Simulation summary

Calculations on the reaction [C3H3N2]H* + Hf(NMe2)4 → [C3H3N2]Hf(NMe2)3* + HNMe2 (Hf(NMe2)4 = tetrakis(dimethylamido)hafnium) at a full inhibitor layer of imidazole (bound by imidazole + OH* → C3H3N2* + H2O; 3.3 per nm²), less one molecule per cell, on amorphous HfO2 with 6.7 OH per nm² (1.19 nm² cell, gas at 10 Pa) with transition-state theory on r2SCAN+rVV10 (remark: not checked against measurements; an unconfirmed saddle; one patch of a glass that a learned potential made; other bonds change too; with estimated vibrations) yield a log10 of net reaction events per site per second at 150 °C, disregarding competing reactions of 4.1, a log10 of net reaction events per site per second at 250 °C, disregarding competing reactions of 4.1 and a log10 of net reaction events per site per second at 350 °C, disregarding competing reactions of 4.0. With transition-state theory on ωB97M-V//r2SCAN+rVV10, we obtain for the reaction AlH3(NMe3) → AlH3* + NMe3 (AlH3(NMe3) = trihydrido(trimethylamine)aluminium) at a full inhibitor layer of (dimethylamino)trimethylsilane (bound by SiMe3(NMe2) + H* → SiC3H9* + C2H7N; 0.7 per nm²) on model SiOCH: methylated a-SiO<sub>2</sub>, 2.8 Si-CH<sub>3</sub> nm⁻², 1.4 OH nm⁻² (1.45 nm² cell, gas at 10 Pa) (remark: not checked against measurements; no saddle was found; one patch of a glass that a learned potential made; the products lie above the transition state; the slab may have a lower form; with estimated vibrations) a log10 of net reaction events per site per second at 150 °C, disregarding competing reactions of -4.2, a log10 of net reaction events per site per second at 250 °C, disregarding competing reactions of -3.1 and a log10 of net reaction events per site per second at 350 °C, disregarding competing reactions of -2.5. With transition-state theory on r2SCAN+rVV10, we obtain for the reaction ZrCp(NMe2)3 → Zr(C5H5)(NMe2)2* + NMe2* (ZrCp(NMe2)3 = (cyclopentadienyl)tris(dimethylamido)zirconium) at a full inhibitor layer of aniline (bound by aniline → C6H6N* + ½ H2; 4.5 per nm²), less one molecule per cell, on clean (100)-oriented TiN surface (1.78 nm² cell, gas at 10 Pa) (remark: not checked against measurements; with estimated vibrations) a log10 of net reaction events per site per second at 150 °C, disregarding competing reactions of -19.6, a log10 of net reaction events per site per second at 250 °C, disregarding competing reactions of -17.2 and a log10 of net reaction events per site per second at 350 °C, disregarding competing reactions of -15.6. With transition-state theory on r2SCAN+rVV10, we obtain for the reaction RuO4 → RuO3* + O* at a full inhibitor layer of butanethiol (bound by BuSH → C4H9S* + ½ H2; 6.1 per nm²) on bare copper(111) (1.48 nm² cell, gas at 10 Pa) (remark: not checked against measurements; from a constrained structure, not a true saddle; includes a rearrangement of the surface; the adsorbed precursor is ionized, so this holds only at about one per cell; the inhibitors move aside, over an unknown barrier; the top may be a constrained point on the way into the layer; the top of the way in, as none of the reaction's own was located; with estimated vibrations) a log10 of net reaction events per site per second at 350 °C, disregarding competing reactions of -1.9. Calculations on the reaction Ru(EtCp)2 → C14H17Ru* + H* (by C-H scission; Ru(EtCp)2 = bis(ethylcyclopentadienyl)ruthenium) at a full inhibitor layer of pinacolborane (bound by HBpin → BC6H12O2* + ½ H2; 2.5 per nm²) on bare ruthenium(0001) (1.57 nm² cell, gas at 10 Pa) with transition-state theory on optB88-vdW//r2SCAN+rVV10 (remark: not checked against measurements; assumes that the H is carried off; with estimated vibrations) yield a log10 of net reaction events per site per second at 150 °C, disregarding competing reactions of -13.3, a log10 of net reaction events per site per second at 250 °C, disregarding competing reactions of -11.1 and a log10 of net reaction events per site per second at 350 °C, disregarding competing reactions of -9.5. With transition-state theory on rev-vdW-DF2//r2SCAN+rVV10, we obtain for the reaction RuCp2 → C10H9Ru* + H* (by C-H scission, on the surface's metal atoms; RuCp2 = bis(cyclopentadienyl)ruthenium) on W(110) surface covered by half a monolayer of oxygen on triply coordinated sites in a (2×1) pattern (1.13 nm² cell, gas at 10 Pa) (remark: this method missed its lab check on sticking probabilities; assumes that the H is carried off) a log10 of net reaction events per site per second at 150 °C, disregarding competing reactions of 0.0, a log10 of net reaction events per site per second at 250 °C, disregarding competing reactions of 0.0, a log10 of net reaction events per site per second at 350 °C, disregarding competing reactions of 0.0 and a log10 of net reaction events per site per second at 450 °C, disregarding competing reactions of 0.0.